At the r2SCAN+rVV10 level, RhNbF8 (#2) shows a volume of 12.4 Å3/atom.

According to DFT (r2SCAN), Ba3MoOSe4 (#8) has a formation enthalpy of -1.66 eV atom⁻¹.

According to r2SCAN+rVV10, YMnTe3 (#11) has a volume of 27.7 Å3/atom.

According to r2SCAN+U+rVV10, CoSnF4 (#15) has a formation enthalpy of -2.37 eV atom⁻¹.